Simulation summary

amorphous InGaZnO4 generated with a cooling rate of 3 K/ps, O atom (bonded to 2 In and 2 Zn; 3.53 Å from the defect) at an O vacancy (charge +2; the missing O was bonded to 1 In and 2 Ga; nearest metals Ga at 2.4 Å, Zn at 2.7 Å, Ga at 2.7 Å, In at 2.8 Å and Zn at 2.8 Å) | r2SCAN (remark: not checked against measurements; a learned potential made the glass; without the cell's charged background, about 0.2 eV higher per unit of positive charge; with the core hole its sign may differ) | O 1s binding energy shift in the initial-state approximation, relative to the O mean in the pristine film: 0.24 eV | initial-state oxygen 1s core-electron binding energy minus that of the same atom without the defect: 0.09 eV